First-principles data

La-site Sr adjacent to O-site N (Sr_La–N_O) in rhombohedral lanthanum aluminate was studied in r2SCAN, where its metastable (0/−) defect level above the top of the valence band equals 0.83 eV.